DFT results

PBEsol predicts that orthorhombic Fe2NbO8Ta (#44) (remark: not the ground state) has a volume of 11.1 Å3/atom.